We ran PBEsol on r2SCAN+rVV10 geometries on a shorted MIM capacitor with a wurtzite Al0.67Sc0.33N(0001) dielectric and Al(111) electrodes (8 cation planes thick, ordered alloy with zigzag chains of the rarer cation, fcc Al strained to fit the film, abrupt single-domain model, with 1/3 N removed and 1/3 O added for each outermost cation at its top interface) (remark: not checked against measurements; an electrode reconstructed) and found that its up-polarity energy with respect to down polarity is 0.26 J m⁻².
We ran r2SCAN+rVV10 on a BaTiO3(001) thin-film capacitor (polar tetragonal P4mm phase) with Co-terminated CoAl(001) electrodes at zero bias (short circuit) (16 cation planes thick, ending in TiO2 below and BaO above, CsCl-type CoAl strained to fit the film, abrupt single-domain model) (remark: not checked against measurements) and found that its up-polarity energy with respect to down polarity is -0.01 J m⁻².
We ran PBEsol on r2SCAN+rVV10 geometries on a polar tetragonal (P4mm) KNbO3(001) slab between the (001) faces of two short-circuited aluminum electrodes (16 cation planes thick, ending in NbO2 below and KO above, fcc Al strained to fit the film, abrupt single-domain model) (remark: not checked against measurements; an electrode reconstructed) and found that its up-polarity energy with respect to down polarity is 0.01 J m⁻².
We ran PBEsol on r2SCAN+rVV10 geometries on a shorted capacitor of tetragonal (P4mm) PbTiO3 (001) between RuO2-ended SrRuO3(001) electrodes (17 cation planes thick, ending in PbO, cubic perovskite SrRuO3 strained to fit the film, abrupt single-domain model, with Ba in place of all the outermost cations at its top interface) (remark: not checked against measurements) and found that its up-polarity energy with respect to down polarity is -0.02 J m⁻².
When a short-circuited SrRuO3/BaTiO3/SrRuO3 (001) capacitor with a tetragonal P4mm film and RuO2-terminated electrodes (17 cation planes thick, ending in BaO, cubic perovskite SrRuO3 strained to fit the film, abrupt single-domain model, with Pb in place of all the outermost cations at its top interface) is calculated with LDA on r2SCAN+rVV10 geometries (remark: not checked against measurements), the up-polarity energy with respect to down polarity is 0.03 J m⁻².
We ran r2SCAN+rVV10 on a short-circuited TiN(111)/Hf0.5Zr0.5O2(001)/TiN(111) capacitor with a polar Pca2_1 film and Ti-terminated electrodes (8 cation planes thick, ordered alloy, rock-salt TiN strained to fit the film, abrupt single-domain model, polarization counted from cubic fluorite, with Ti in place of all the outermost cations at its top interface) (remark: not checked against measurements) and found that its up-polarity energy with respect to down polarity is -0.30 J m⁻² and its top-electrode voltage needed to cancel the built-in energy bias between the two polarities, to first order is 0.32 V.
When a PbTiO3(001) thin-film capacitor (polar tetragonal P4mm phase) with TiN(001) electrodes at zero bias (short circuit) (16 cation planes thick, ending in TiO2 below and PbO above, rock-salt TiN strained to fit the film, abrupt single-domain model) is calculated with LDA on r2SCAN+rVV10 geometries (remark: not checked against measurements; the electrode is strained by up to 8.1%), the up-polarity energy with respect to down polarity is 2.02 J m⁻².
We ran RPBE on r2SCAN+rVV10 geometries on a shorted capacitor of tetragonal (P4mm) KNbO3 (001) between TiC(001) electrodes (16 cation planes thick, ending in NbO2 below and KO above, rock-salt TiC strained to fit the film, abrupt single-domain model) (remark: not checked against measurements; the electrode is strained by up to 8.1%) and found that its up-polarity energy with respect to down polarity is -0.10 J m⁻².
When a ferroelectric o-phase (Pca21) Hf0.5Zr0.5O2 (001) layer between two grounded Mo (110) contacts (8 cation planes thick, ordered alloy, bcc Mo strained to fit the film, abrupt single-domain model, polarization counted from cubic fluorite, with 1 O added for each outermost cation at its top interface) is calculated with PBEsol with a finer k-mesh on r2SCAN+rVV10 geometries (remark: not checked against measurements), the up-polarity energy with respect to down polarity is -0.32 J m⁻².